DFT results

Formula  Space group  System  Method  Density of states within about 0.4 eV of the Fermi level [states/eV per atom]
yttrium ruthenium aluminum silicide (YRu3AlSi)  #187  Lu_Y center, 1 of 6 replaced  DFT (PBE)  0.928
CuAl2-type Zr2Fe  -  -  DFT (r2SCAN)  0.973